Simulation summary

| Formula | Case | Method | Remark | Voronoi atomic spin population ρ [electrons] | s contribution to the site's PAW-sphere spin magnetisation [electrons] | Local p-channel spin population (PAW-sphere projection) [electrons] |
|---|---|---|---|---|---|---|
| diamond cubic Si | Sn–F defect pair (Sn_Si–F_i), charge 0, spin 1/2, about Cs symmetry, nucleus: F with 1 Si at 1.66 Å and 1 Sn at 2.20 Å, part of the defect, 2.2 Å from the atom with the most spin | HSE06 | this charge is never the stable one; probably depends on the cell's size | 0.024 | 0.002 | 0.002 |